{"formula": "C11H13Cl2N3O8", "sg": "P2_1", "xc": "r2SCAN+SOC", "valence spin splitting [meV]": 0.00, "conduction spin splitting [meV]": 0.00}
{"formula": "Na2CaMgSb2", "sg": "Pmc2_1", "xc": "r2SCAN+SOC", "valence spin splitting [meV]": 40, "valence spin splitting coefficient α [eV Å]": 0.56, "conduction spin splitting [meV]": 0.00, "conduction spin splitting coefficient α [eV Å]": 0.11}
{"formula": "ZnAl2S4 (zinc aluminum sulfide)", "sg": "I-4", "xc": "r2SCAN+SOC", "valence spin splitting [meV]": 0.00, "conduction spin splitting [meV]": 0.00}
{"formula": "TlPaTiO5", "sg": "C2/c", "xc": "r2SCAN+SOC", "valence spin splitting [meV]": 0.00, "valence spin splitting coefficient α [eV Å]": 0.00, "conduction spin splitting [meV]": 0.00, "conduction spin splitting coefficient α [eV Å]": 0.00}
{"formula": "Cs2CdSnTe4", "sg": "I-42m", "xc": "r2SCAN+SOC", "valence spin splitting [meV]": 0.00, "conduction spin splitting [meV]": 0.00, "conduction spin splitting coefficient α [eV Å]": 0.09}
{"formula": "C16H16N2S2", "sg": "P-1", "xc": "r2SCAN+SOC", "valence spin splitting [meV]": 0.00, "valence spin splitting coefficient α [eV Å]": 0.00, "conduction spin splitting [meV]": 0.00, "conduction spin splitting coefficient α [eV Å]": 0.00}
{"formula": "CsK(H6TeO6)(SO4)", "sg": "P2_1/c", "xc": "r2SCAN+SOC", "valence spin splitting [meV]": 0.00, "valence spin splitting coefficient α [eV Å]": 0.00, "conduction spin splitting [meV]": 0.00, "conduction spin splitting coefficient α [eV Å]": 0.00}
{"formula": "BaCu2GeS4", "sg": "I-42m", "xc": "r2SCAN+SOC", "valence spin splitting [meV]": 0.00, "conduction spin splitting [meV]": 0.00}
{"formula": "α-strontium metasilicate", "xc": "r2SCAN+SOC", "valence spin splitting [meV]": 0.00, "valence spin splitting coefficient α [eV Å]": 0.00, "conduction spin splitting [meV]": 0.00, "conduction spin splitting coefficient α [eV Å]": 0.00}
{"formula": "In2O3 (indium sesquioxide)", "sg": "Pnma", "xc": "r2SCAN+SOC", "valence spin splitting [meV]": 0.00, "valence spin splitting coefficient α [eV Å]": 0.00, "conduction spin splitting [meV]": 0.00, "conduction spin splitting coefficient α [eV Å]": 0.00}
{"formula": "TlZrF5", "sg": "P21/c", "xc": "r2SCAN+SOC", "valence spin splitting [meV]": 0.00, "valence spin splitting coefficient α [eV Å]": 0.00, "conduction spin splitting [meV]": 0.00, "conduction spin splitting coefficient α [eV Å]": 0.00}
{"formula": "SrAl4Sb2O12", "sg": "I4/m", "xc": "r2SCAN+SOC", "valence spin splitting [meV]": 0.00, "valence spin splitting coefficient α [eV Å]": 0.00, "conduction spin splitting [meV]": 0.00, "conduction spin splitting coefficient α [eV Å]": 0.00}
{"formula": "YAuTe2", "sg": "Ima2", "xc": "r2SCAN+SOC", "valence spin splitting [meV]": 81, "conduction spin splitting [meV]": 130, "conduction spin splitting coefficient α [eV Å]": 3.1}
{"formula": "KYMo2O8", "sg": "P-3m1", "xc": "r2SCAN+SOC", "valence spin splitting [meV]": 0.00, "valence spin splitting coefficient α [eV Å]": 0.00, "conduction spin splitting [meV]": 0.00, "conduction spin splitting coefficient α [eV Å]": 0.00}
{"formula": "ScGaI4", "sg": "C2/m", "xc": "r2SCAN+SOC", "valence spin splitting [meV]": 0.00, "valence spin splitting coefficient α [eV Å]": 0.00, "conduction spin splitting [meV]": 0.00, "conduction spin splitting coefficient α [eV Å]": 0.00}
{"formula": "CsTlI4", "sg": "P2_1/c", "xc": "r2SCAN+SOC", "valence spin splitting [meV]": 0.00, "valence spin splitting coefficient α [eV Å]": 0.00, "conduction spin splitting [meV]": 0.00, "conduction spin splitting coefficient α [eV Å]": 0.00}